Calculated properties

formula & symmetry & method & result \\
\hline
orthorhombic Ni4 Si4 Ti1 Zr2 & Imm2, no. 44 & r²SCAN & mean interatomic distance between zirconium and its 6 nearest neighbouring atoms 2.743 Å \\
orthorhombic Ge4 Hf1 Mo2 Zr3 & Amm2, no. 38 & r²SCAN & mean interatomic distance between zirconium and its 6 nearest neighbouring atoms 2.786 Å \\
HfZrWTiTe8 & C2 & r2SCAN+rVV10 & mean interatomic distance between zirconium and its 6 nearest neighbouring atoms 2.874 Å; mean interatomic distance between hafnium and its 6 nearest neighbouring atoms 2.850 Å \\
orthorhombic Ge4 Ta2 Ti3 Zr1 & Amm2, no. 38 & r²SCAN & mean interatomic distance between zirconium and its 6 nearest neighbouring atoms 2.754 Å \\